DFT results

Q: What does SCAN+rVV10 give for substitutional Cd on the Ga site (Cd_Ga) in a sheet of GaHgITe (1-in-9 replacement)?
A: The total magnetic moment per cell is 1 Bohr magnetons and the maximum site-projected spin moment is 0.144 Bohr magnetons.

Task: estimate the LAK result for a neutral O vacancy in scheelite-type YVO4 in I41/a (24-atom cell).
Answer: total magnetic moment per cell 2 Bohr magnetons and maximum site-projected spin moment 1.562 Bohr magnetons

Task: estimate the r2SCAN result for substitutional Be on the Bi site (Be_Bi) in Bi2O2Se in I4/mmm (1-in-10 replacement) (remark: doubtful: the moment doesn't fit the electron count, so bands are partly filled on this k-mesh).
Answer: total magnetic moment per cell 0.750 Bohr magnetons and maximum site-projected spin moment 0.139 Bohr magnetons

Q: What does r2SCAN+rVV10 give for a neutral vacant Se site (Va_Se) (next to 2 Ba, 1 Ca and 3 Sr) in ordered Ba0.25Sr0.5Ca0.25Se in P2/m (32-atom simulation cell)?
A: The total magnetic moment per cell is 0.000 Bohr magnetons and the maximum site-projected spin moment is 0.054 Bohr magnetons.